Calculated properties

SnSb2Te4, 2D form, under an in-plane biaxial strain of -0.8% / DFT (PBE) / energy difference ΔE with respect to the unstrained lattice 1.184 meV per atom / mean in-plane 2D stress (positive = tensile) -0.812 N/m
In4Al2P3Sb3 (Cm, monoclinic), uniaxial [100] strain of +3.6% / DFT (PBE) / energy difference ΔE with respect to the unstrained lattice 7.540 meV per atom / uniaxial stress σ (positive in tension) 2.346 GPa
Ti2NbTa2C5 (R3m, rhombohedral), -3% axial strain along [1-100] at fixed cross-section / PET-OMat-S (machine-learned potential) / energy difference ΔE with respect to the unstrained lattice 16.58 meV per atom / uniaxial stress σ (positive in tension) -16.76 GPa
CdHgSeTe (R3m, rhombohedral), under biaxial strain of +3% in the (0001) plane / DFT (PBE) / energy difference ΔE with respect to the unstrained lattice 12.34 meV per atom / average in-plane normal stress (+ tensile, − compressive) 1.991 GPa
BaTiO3 (Amm2), -0.5% biaxial strain in the (001) plane / DFT (PBE) / energy difference ΔE with respect to the unstrained lattice 0.752 meV per atom / average in-plane normal stress (+ tensile, − compressive) -1.542 GPa
titanium dioxide(B) (C2/m, monoclinic), +2% axial strain along [010] at fixed cross-section / DFT (PBE) / energy difference ΔE with respect to the unstrained lattice 4.153 meV per atom / uniaxial stress σ (positive in tension) 5.747 GPa
LiAuS (Fddd, orthorhombic), ε_biax = +3% in the (100) plane, all other strains zero / DFT (PBE) (remark: doubtful) / energy difference ΔE with respect to the unstrained lattice 8.246 meV per atom
WSeTe (P-3m1, trigonal), under biaxial strain of +1% in the (0001) plane / SevenNet-0+D3(BJ) (machine-learned potential) / energy difference ΔE with respect to the unstrained lattice 2.232 meV per atom / average in-plane normal stress (+ tensile, − compressive) 1.581 GPa
SnPtSe4, sheet, +1% biaxial strain in its plane / DFT (PBEsol) / energy difference ΔE with respect to the unstrained lattice 2.104 meV per atom / mean in-plane 2D stress (positive = tensile) 0.842 N/m
Ti2CN (R-3m, rhombohedral), under biaxial strain of +1% in the (0001) plane / PET-OMAD-S (machine-learned potential) / energy difference ΔE with respect to the unstrained lattice 3.067 meV per atom / average in-plane normal stress (+ tensile, − compressive) 5.052 GPa
KNaZn2F6 (Fm-3m, cubic), +3% axial strain along [001] at fixed cross-section / DFT (PBE) / energy difference ΔE with respect to the unstrained lattice 3.489 meV per atom / uniaxial stress σ (positive in tension) 3.153 GPa
TaNbO5 (Cm), +2.25% shear strain between [100] and [010] / DFT (r2SCAN) / energy difference ΔE with respect to the unstrained lattice 0.527 meV per atom / shear component of the stress tensor 0.531 GPa
molybdenum diselenide, 2D form, under an in-plane biaxial strain of +1% / DFT-LDA / energy difference ΔE with respect to the unstrained lattice 2.699 meV per atom / mean in-plane 2D stress (positive = tensile) 1.450 N/m
ScNi5 (P6/mmm, hexagonal), under biaxial strain of +1.2% in the (10-10) plane / SevenNet-0 (machine-learned potential) / energy difference ΔE with respect to the unstrained lattice 3.253 meV per atom / average in-plane normal stress (+ tensile, − compressive) 3.345 GPa
zinc silicate phase II, under biaxial strain of +0.75% in the (001) plane / DFT (PBE) / energy difference ΔE with respect to the unstrained lattice 0.517 meV per atom / average in-plane normal stress (+ tensile, − compressive) 1.079 GPa
La5YO9 (P3m1, trigonal), under biaxial strain of +2.4% in the (0001) plane / DFT (PBE) / energy difference ΔE with respect to the unstrained lattice 12.09 meV per atom / average in-plane normal stress (+ tensile, − compressive) 4.918 GPa